At the PET-OMAD-S (machine-learned potential) level, SnN2 [Pa-3] shows an atomic volume of 11 A^3/atom.
According to PBEsol, Ba4SSe3 [Pmmm, #47] has a Debye temperature from elastic constants of 222.0 K.
At the r2SCAN+D4 level, Ga3AlPAs3 [Pmm2] (+0.5% biaxial strain in the (001) plane) shows a computed E_gap of 1.5 eV.
According to PET-OMat-S (machine-learned potential), Na2AcYS4 (sodium actinium yttrium sulfide) [P2/m, #10] has a formation energy from the elements of -1.8 eV atom⁻¹.